Simulation summary

## cubic Rb2NaEuBr6 (Fm-3m)
r2SCAN+rVV10 results
theoretical Eg^dir: 0.28 eV

## Cs2SiP2 (Ibam)
GW (G0W0@r2SCAN) results
theoretical Eg^dir: 2.83 eV
QP weight at the VBM: 0.76
quasi-particle pole strength at the conduction band bottom: 0.79
theoretical E_gap with SO coupling: 2.56 eV
theoretical direct gap Eg,dir with spin-orbit coupling included: 2.83 eV

## rhombohedral ScAlO3 (R-3)
HSE06 results
theoretical Eg^dir: 6.47 eV
theoretical E_gap with SO coupling: 6.37 eV

## monoclinic Rb2SeS3 (C2/c)
HSE06 results
theoretical Eg^dir: 1.84 eV
theoretical E_gap with SO coupling: 1.74 eV